Simulation summary

Task: estimate the DFT (PBEsol) result for Ca2ScBiO6 in R-3 (remark: without LO-TO splitting).
Answer: ω_max(Γ) 671 cm^-1

Task: estimate the DFT (PBEsol) result for Pd3In in Pm-3m (remark: without LO-TO splitting).
Answer: ω_max(Γ) 205 cm^-1

Task: estimate the DFT (PBEsol) result for B4PAs2Sb in R3m (remark: without LO-TO splitting).
Answer: ω_max(Γ) 781 cm^-1

Q: What does PET-OMat-S (machine-learned potential) give for EuOH in R-3m (-4.5% biaxial strain in the (0001) plane, other dimensions held) (remark: without LO-TO splitting)?
A: The ω_max(Γ) is 972 cm^-1.

Q: What does DFT (PBEsol) give for Y2B3C in Imm2 (remark: without LO-TO splitting)?
A: The ω_max(Γ) is 788 cm^-1.

Task: estimate the DFT (r2SCAN) result for Co2NiAl3 in C2/m (remark: without LO-TO splitting).
Answer: ω_max(Γ) 416 cm^-1

Task: estimate the N12 result for MgHgS2 in R3m (remark: without LO-TO splitting).
Answer: ω_max(Γ) 324 cm^-1

Task: estimate the CHGNet 0.3.0 (machine-learned potential) result for NaFeO3 in R-3c (remark: not the ground state; without LO-TO splitting).
Answer: ω_max(Γ) 547 cm^-1